Formula, Case, Functional, Remark, "Core-level Mo 3d5/2 binding energy (from the Fermi level, calibrated to one measured line) [eV]", Core-level Mo 3d5/2 binding-energy shift (relative to the substrate's own line) [eV]
"Mo(110), with half a layer of O in threefold hollows (2×1)", "surface Mo atom (bonded to 2 O and 10 Mo, and to S of the adsorbate; 1.1 Å below the adsorbate-free surface's top heavy atom) beside reacted MeSH (split into CH3S (on Mo) and H (on Mo)), coverage 0.89 per nm²", PBEsol ΔSCF on r²SCAN+rVV10 geometries, "its lab check passed, but had no case like this; other products may be lower", 228.27, 0.38